## V3Re3FeSi (R3m, rhombohedral)
r²SCAN results
E_f: -0.3 eV/atom

## NbMoSe4 (Pm, monoclinic)
r2SCAN+rVV10 results
E_f: -0.9 eV/atom

## Cs2TlCrF6 (Fm-3m, cubic)
r2SCAN+U results
E_f: -2.9 eV/atom

## KB3H8 (Cmcm)
r²SCAN results
E_f: -0.3 eV/atom

## PuCuSn (Pnma, orthorhombic)
r²SCAN results
E_f: -0.4 eV/atom

## As (Cmmm, orthorhombic)
PBE results
E_f: 0.1 eV/atom
experiment: As (yellow): formation enthalpy 14.6 kJ/mol (relative to gray arsenic)

## PrThSbTe (F-43m, cubic)
r2SCAN+rVV10 results
E_f: -1.2 eV/atom

## BaMoN2 (P4/nmm, tetragonal)
r²SCAN results
E_f: -0.7 eV/atom

## ZnBe2N2 (I4/mmm, tetragonal)
r2SCAN+rVV10 results
E_f: -0.8 eV/atom

## Cu4BeSe4 (P-42m)
r²SCAN results
E_f: -0.2 eV/atom

## Ba2P7Cl (P21/m)
r2SCAN+rVV10 results
E_f: -1.0 eV/atom

## RbTaF6 (R-3, rhombohedral)
r2SCAN+rVV10 results
E_f: -3.5 eV/atom

## K2CaZrSe4 (C2/c, monoclinic)
r2SCAN+rVV10 results
E_f: -1.8 eV/atom

## ullmannite-type BiIrSe
r2SCAN+rVV10 results
E_f: -0.3 eV/atom

## NaCu4S4 (P-3m1, trigonal)
r2SCAN+rVV10 results
E_f: -0.4 eV/atom

## sulvanite Cu3NbSe4 (P-43m, cubic)
r²SCAN results
E_f: -0.6 eV/atom

## Mn2Ni6H (P4/mmm, tetragonal)
r²SCAN results
E_f: -0.2 eV/atom

## K4V5O14 (C2, monoclinic)
r2SCAN+rVV10 results
E_f: -2.6 eV/atom

## CdBrF (Pnma, orthorhombic)
HSEsol results
E_f: -1.6 eV/atom

## FeCo7 (R-3m, rhombohedral)
r²SCAN results
E_f: 0.0 eV/atom

## Rb2KFeF6 (Fm-3m)
PBE0 results
E_f: -2.9 eV/atom

## K2CuP (Cmcm, orthorhombic)
HSEsol results
E_f: -0.4 eV/atom

## CsLiHgS2 (Cmme, orthorhombic)
r²SCAN results
E_f: -1.0 eV/atom

## Cs2CuAuH6 (I4/mmm, tetragonal)
r²SCAN results
E_f: -0.2 eV/atom

## delafossite CuGaO2
PBE results
E_f: -1.3 eV/atom

## Sr6N3H2Br (P-3m1)
r2SCANh results
E_f: -1.0 eV/atom

## ZrCu2Zn3P4 (P2/m, monoclinic)
r²SCAN results
E_f: -0.5 eV/atom

## ZnGe2P2 (P1, triclinic)
r²SCAN results
E_f: -0.2 eV/atom

## Eu2VI6 (R-3)
PBE results
E_f: -1.2 eV/atom

## MnFeF6 (P21/c, monoclinic)
r2SCAN+U results
E_f: -2.7 eV/atom

## RbLuO2 (R-3m)
r²SCAN results
E_f: -2.9 eV/atom

## Co3V2O8 (R-3m, rhombohedral)
r2SCAN+U results
E_f: -1.9 eV/atom